Calculated properties

[r²SCAN] α-Ga2O3(0001)–PtIn2 interface: interfacial energy per unit area (γ_int) = 1.40 J/m2
[r²SCAN] MgCu2 on AlGaN2(000-1): interfacial energy per unit area (γ_int) = 1.40 J/m2
[r²SCAN] GaSb(001)–IrSi interface: interfacial energy per unit area (γ_int) = 1.06 J/m2
[r²SCAN] 6H-SiC(000-1)–ZrOs interface: interfacial energy per unit area (γ_int) = 2.37 J/m2
[r²SCAN] Ti5Sn3 on ZnS(001): interfacial energy per unit area (γ_int) = -0.18 J/m2
[r²SCAN] c-BN(001)–Zr2Pd interface: interfacial energy per unit area (γ_int) = 2.50 J/m2
[r²SCAN] VB on 3C-SiC(001): interfacial energy per unit area (γ_int) = 2.58 J/m2
[r²SCAN] YNi5 on ZnO(000-1): interfacial energy per unit area (γ_int) = 0.09 J/m2
[r²SCAN] α-Ga2O3(11-20)–AuCu interface: interfacial energy per unit area (γ_int) = 1.72 J/m2
[r²SCAN] Si(001)–Re interface: interfacial energy per unit area (γ_int) = 1.12 J/m2
[r²SCAN] GaAs(110)–ScPd interface: interfacial energy per unit area (γ_int) = -0.01 J/m2
[r²SCAN] TiB2 on F-terminated diamond(001): interfacial energy per unit area (γ_int) = -0.41 J/m2